First-principles data

compound & symmetry & functional & mean atoms-in-molecules (AIM) charge on Rb [e] & mean atoms-in-molecules (AIM) charge on Na [e] & mean atoms-in-molecules (AIM) charge on Mo [e] & mean atoms-in-molecules (AIM) charge on O [e] \\
\hline
monoclinic RbNaMoO4 & P21/m, No. 11 & r2SCAN & 0.89 & 0.90 & 2.65 & -1.11 \\